DFT results

compound & case & theory & remark & log10 of the net rate per site in s⁻¹, ignoring competing reactions (150 °C) & log10 of the net rate per site in s⁻¹, ignoring competing reactions (250 °C) & log10 of the net rate per site in s⁻¹, ignoring competing reactions (350 °C) \\
\hline
pristine Ru(0001) & reaction HfCp(NMe2)3 → C11H22HfN3* + H* (by C-H scission; HfCp(NMe2)3 = (cyclopentadienyl)tris(dimethylamido)hafnium) at a full inhibitor layer of trichloro(propyl)silane (bound by Si(nPr)Cl3 → SiC3H7Cl* + 2 Cl*; 1.3 per nm²), less one molecule per cell,, supercell area 1.57 nm², p$_{gas}$ = 10 Pa & transition-state theory on optB88-vdW//r²SCAN+rVV10 & not checked against measurements; the inhibitors move aside, over an unknown barrier; with estimated vibrations & 4.1 & 4.1 & 4.0 \\
bare W(110) & reaction HfCl4 → HfCl3* + Cl* at a full inhibitor layer of trichloro(propyl)silane (bound by Si(nPr)Cl3 → SiC3H7* + 3 Cl*; 1.3 per nm²), less one molecule per cell,, 1.48 nm² cell, gas at 10 Pa & transition-state theory on optB88-vdW//r²SCAN+rVV10 & not checked against measurements; the product can fall back, so it assumes a further step that takes 1 s; with estimated vibrations & -0.3 & -0.1 & 0.0 \\
pristine Cu(111) & reaction Hf(NEtMe)4 → Hf(NEtMe)3* + NEtMe* (Hf(NEtMe)4 = tetrakis(ethylmethylamido)hafnium) at a full inhibitor layer of butylphosphonic acid (bound by BuPO3H2 → PC4H10O3* + ½ H2; 5.4 per nm²), less one molecule per cell,, supercell area 1.48 nm², p$_{gas}$ = 10 Pa & transition-state theory on r²SCAN+rVV10 & not checked against measurements; a surface atom is drawn up, over an unknown barrier; from a constrained structure, not a true saddle; the final products' energy is unknown; the inhibitors move aside, over an unknown barrier; the reference layer relaxed to a lower form; with estimated vibrations & -47.0 & -39.1 & -33.7 \\
amorphous Si3N4 with 4.3 NH2 and 4.3 NH per nm² & reaction [C2H3O2]* + Mo(cht)(CO)3 → [C2H3O2]Mo(cht)(CO)2* + CO (Mo(cht)(CO)3 = tricarbonyl(cycloheptatriene)molybdenum) at a full inhibitor layer of acetic acid (bound by AcOH + NH2* → C2H3O2* + NH3; 4.3 per nm²), 1.16 nm² cell, gas at 10 Pa & transition-state theory on optB88-vdW//r²SCAN+rVV10 & not checked against measurements; an unconfirmed saddle; its edge-sharing tetrahedra may be unusually reactive; one patch of a glass that a learned potential made; the slab has a lower form; with estimated vibrations & -10.8 & -8.9 & -7.6 \\